Simulation summary

Task: estimate the r2SCAN with the gap of G0W0@r2SCAN, with independent particles result for Pd$_2$ZrS$_4$ in I4$_1$/a, #88 (gap: G0W0, wavelength: 248, period: 100, width: 30, height: 150).
Answer: Re(ñ) of the film at 248 nm 2.74 and film extinction coefficient at 248 nm 2.16

Task: estimate the r2SCAN with the gap of HSE06, with independent particles result for Li$_2$HfMoO$_6$ in R3, #146 (gap: HSE06, wavelength: 248, period: 100, width: 30, height: 150).
Answer: Re(ñ) of the film at 248 nm 3.03 and film extinction coefficient at 248 nm 1.56

Task: estimate the r2SCAN, with independent particles result for Ba$_4$Pb$_3$Ti$_4$Nb$_4$O$_{24}$ in P$\bar{4}$3m, #215 (gap: HSE06, wavelength: 248, period: 100, width: 27, height: 150).
Answer: Re(ñ) of the film at 248 nm 2.82 and film extinction coefficient at 248 nm 1.52

Task: estimate the r2SCAN, with independent particles result for cubic pyrochlore Cd$_2$Re$_2$O$_7$ (gap: HSE06, wavelength: 248, period: 100, width: 30, height: 150).
Answer: Re(ñ) of the film at 248 nm 1.85 and film extinction coefficient at 248 nm 1.33

Task: estimate the r2SCAN+U with the gap of G0W0@r2SCAN, with independent particles result for CdV2O6 in Pbcn (gap: G0W0, wavelength: 248, period: 100, width: 30, height: 150).
Answer: Re(ñ) of the film at 248 nm 2.81 and film extinction coefficient at 248 nm 1.76